Simulation summary

second transition state in the aqueous cleavage of the Ti-O bond of TiF₃-OSi(OH)₃ (a cluster model of Ti silicate) by HCl, 3 further explicit waters, etchant at 1 mol/L, its parts already together, a path on which the metal first binds the new group; at this point: H transfer
functional: ωB97M-V/SMD//B3LYP-D4
Ti-O Wiberg bond order (bond to the leaving group): 0.46
intrinsic atomic orbital charge on the central Ti: 1.55 e
intrinsic atomic orbital charge on the leaving O: -0.92 e